DFT results

When an aluminum-on-gallium substitution neighboring a cadmium-on-gallium substitution in wurtzite gallium nitride [P63mc, No. 186] (charge 0, spin 1/2, about Cs symmetry, nucleus: N with 3 Ga at 1.94 to 1.95 Å and 1 Cd at 2.26 Å, with the most spin) is calculated with HSE06, the principal component of A(¹⁴N) with the smallest absolute value is -6.63 MHz, the intermediate-magnitude principal value of the ¹⁴N hyperfine tensor is -6.66 MHz, the principal ¹⁴N hyperfine coupling constant of largest magnitude is 76.7 MHz and the core-polarization contribution to the ¹⁴N isotropic hyperfine coupling constant is -28.4 MHz.
When solid Li4Rb4(OtBu)8 (molecular crystal, space group P21, 2 formula units per primitive cell) is calculated with rev-vdW-DF2, the nearest C–H distance between neighboring molecules is 2.88 Å, the shortest nonbonded C...C distance between molecules is 3.73 Å and the nearest Rb–C distance between neighboring molecules is 3.75 Å.
When a Ga atom (bonded to 4 O; 3.28 Å from the defect) at an O vacancy holding one H (charge +1; as H on metal; the missing O was bonded to 1 In and 2 Ga; nearest metals Ga at 1.7 Å, In at 2.7 Å, Ga at 2.9 Å, Ga at 3.0 Å and Zn at 3.1 Å) in a-In–Ga–Zn–O with cation ratio In:Ga:Zn = 1:2:1 is calculated with LAK on r2SCAN geometries (remark: such values missed their lab check; a learned potential made the glass), the ⁷¹Ga C_Q is 17.5 MHz.
We ran HSE06 ΔSCF on r2SCAN geometries on Mo on W's site next to interstitial H in 2H-WSe2 [P63/mmc] (2H polytype, at the measured lattice, charge +1, atom: Mo with 6 Se at 2.52 to 2.53 Å, part of the defect) (remark: such values missed their lab check, which had only other elements) and found that its Mo 3d core-level shift with respect to Mo_W in the 0 charge state is 0.36 eV.
We ran PBE0-D3(BJ)//ωB97X-D3(BJ) on the gas-phase dissociation La(NH2)(NEtMe)2 → La(NH2)(NEtMe) + NEtMe (remark: not checked against measurements) and found that its D_0 is 3.29 eV.
We ran HSE06 on Ga on Zn's site next to W on In's site in InGaZnO4 [P2/m] (with its cations ordered, on the In site with 6 O neighbours at a mean 2.19 Å, net spin 1 μB at charge +3 and 2 μB at charge +2) (remark: the pair isn't bound at some charges; from an extrapolated curve; such values missed their lab check) and found that its reorganization energy in charge state +2, from the optimized geometry of charge state +3 is 0.94 eV and its electron–phonon coupling strength (Huang–Rhys factor) in charge state +2, from the geometry of charge state +3 is 21.
When tetragonal Hf0.5Zr0.5O2 (P42/nmc) doped with carbon on 1.56% of the anion sites, charge-balanced by oxygen vacancies on 1.56% of the O sites (stress-free, one quasi-random Hf16Zr16CO62 cell) is calculated with r2SCAN+rVV10, the mass density ρ is 8.276 g/cc.
We ran PBE0-D3(BJ) on r2SCAN+rVV10 geometries on the reaction B-O + CH3OH → B-OCH3 + H-O of one molecule with one B-O bond in BPSG (Si28B6P4O75 model, Si:B:P = 14:3:2) (mean over 3 typical bonds) (remark: barely checked against measurements; the glass is a bond-switching model; probably about 0.2 eV too low, to judge by coupled cluster on molecules; at some sites the attacked bond doesn't fully break; at some sites the energy may include a settling of the glass) and found that its energy of the activated complex relative to the free gas and the bare glass is 1.32 eV.
When an O atom (bonded to 1 In and 2 Ga at 1.83 to 2.12 Å) in a-In–Ga–Zn–O with cation ratio In:Ga:Zn = 2:3:1 (defect-free, quenched sample 7) is calculated with r²SCAN (remark: such values missed their lab check; a learned potential made the glass), the electric quadrupole coupling constant C_Q of the O-17 nucleus is 5.38 MHz and the electric field gradient asymmetry parameter is 0.52.
When the reaction Ga(OiPr)* + iPrOH(g) → Ga(OiPr)2* + H* (on O) at a top Ga atom (originally bonded to 3 O) on adsorbate-free β-Ga2O3(010) (1.37 nm² cell) is calculated with ωB97M-V//r2SCAN+rVV10 (remark: not checked against measurements; a state may be metastable; the surface is metastable, as it has a lower form), the reaction energy of the ligand's uptake is -2.65 eV.
When vacancy-mediated beryllium diffusion in cubic tantalum carbide [Fm-3m, No. 225] (on Ta's site, paired with a vacancy of Ta, rich limits set by the pure elements or spontaneous vacancies, ignoring other compounds) is calculated with r²SCAN (remark: this method missed its lab check; the lowest pair isn't fully relaxed; diffusion in real samples may be far faster), the activation energy for diffusion including vacancy formation in the tantalum-rich limit is 6.85 eV and the activation energy for diffusion including vacancy formation in the carbon-rich limit is 6.22 eV.
We ran harmonic transition-state theory on r2SCAN+rVV10//rev-vdW-DF2 on RuF5* + Al* → RuF4* + AlF* over Ru(0001) at an Al precoverage of 13.8 per nm² (1.02 nm² cell) (remark: the same calculation in rev-vdW-DF2 missed its lab check on clean surfaces' barriers; an adsorbed state may be short-lived; it may split as it lands; the surface itself rearranges; the barrier may be too high, as the path starts above the reactants' lowest state; may be too fast, as any rise to the separated fragments isn't counted; further bonds break past the saddle) and found that its log10 of the forward rate constant in site⁻¹ s⁻¹ at 200 °C and unit coverages is -8.9, its log10 of the forward rate constant in site⁻¹ s⁻¹ at 300 °C and unit coverages is -5.0 and its log10 of the forward rate constant in site⁻¹ s⁻¹ at 400 °C and unit coverages is -2.2.